Simulation summary

DFT-HSE06 predicts that GeSn2 in P3m1, #156 has a volume of 31 Å³ per atom.
evGW0@PBEsol gives Br6Ca2Pb in C2/m, #12 (+2.4% biaxial strain in (001), no Poisson relaxation) a calculated Eg^dir of 5.132 eV.